Simulation summary

CsCl-type PdLi (space group Pm$\bar{3}$m, no. 221) ((111) biaxial strain, ε = +3%) was studied in HSE06 (remark: without LO-TO splitting), where its maximum zone-center phonon frequency (no LO-TO splitting) equals 383 1/cm.

SnZnF$_6$ (space group R$\bar{3}$, no. 148) was studied in HSE06 (remark: without LO-TO splitting), where its maximum zone-center phonon frequency (no LO-TO splitting) equals 636 1/cm.

Within PET-OMAD-S (machine-learned potential), full-Heusler BiAuSr$_2$ (remark: without LO-TO splitting) is found to have a maximum zone-center phonon frequency (no LO-TO splitting) of 118 1/cm.

YSF (space group Pnma, no. 62) ((001) plane strained biaxially by -3%, remaining dimensions unchanged) was studied in PBEsol (remark: without LO-TO splitting), where its maximum zone-center phonon frequency (no LO-TO splitting) equals 460 1/cm.

Hg$_3$CdTe$_4$ (space group I$\bar{4}$2m, no. 121) (at p = 3 GPa) was studied in Stillinger-Weber (force field) (remark: without LO-TO splitting), where its maximum zone-center phonon frequency (no LO-TO splitting) equals 198 1/cm.

NiTi$_2$La (space group P4/mmm, no. 123) was studied in HSE06 (remark: without LO-TO splitting), where its maximum zone-center phonon frequency (no LO-TO splitting) equals 199 1/cm.

SbSeBr (space group P3m1, no. 156) was studied in r²SCAN+D3(BJ) (remark: without LO-TO splitting), where its maximum zone-center phonon frequency (no LO-TO splitting) equals 216 1/cm.

Mg3Sc2Os (space group P4/mmm) was studied in r2SCAN (remark: without LO-TO splitting), where its maximum zone-center phonon frequency (no LO-TO splitting) equals 308 1/cm.

Hf2NbBi (space group P4/mmm) (on the lattice of Hf2NbSb) was studied in PET-OMat-S (machine-learned potential) (remark: without LO-TO splitting), where its maximum zone-center phonon frequency (no LO-TO splitting) equals 200 1/cm.

Within HSE06, NbCu2 (space group Immm) (remark: without LO-TO splitting) is found to have a maximum zone-center phonon frequency (no LO-TO splitting) of 223 1/cm.

Within MACE-MPA-0 (machine-learned potential), AlInPSb (space group R3m, no. 160) (uniaxial strain ε = -1.2% along [1$\bar{1}$00]) (remark: without LO-TO splitting) is found to have a maximum zone-center phonon frequency (no LO-TO splitting) of 406 1/cm.

Hf$_2$N (space group P$\bar{3}$m1, no. 164) was studied in HSE06 (remark: without LO-TO splitting), where its maximum zone-center phonon frequency (no LO-TO splitting) equals 510 1/cm.

ZrHf$_2$CN$_2$ (space group I4mm, no. 107) was studied in PBEsol (remark: without LO-TO splitting), where its maximum zone-center phonon frequency (no LO-TO splitting) equals 571 1/cm.

IrCaNaH$_6$ (space group F$\bar{4}$3m, no. 216) was studied in N12 (remark: without LO-TO splitting), where its maximum zone-center phonon frequency (no LO-TO splitting) equals 2083 1/cm.

Within LDA, Al$_3$BN$_2$P$_2$ (space group P$\bar{4}$m2, no. 115) ((001) biaxial strain, ε = +2.4%) (remark: without LO-TO splitting) is found to have a maximum zone-center phonon frequency (no LO-TO splitting) of 709 1/cm.

Within HSE12s, FeB (space group Cmcm, no. 63) (remark: doubtful; without LO-TO splitting) is found to have a maximum zone-center phonon frequency (no LO-TO splitting) of 968 1/cm.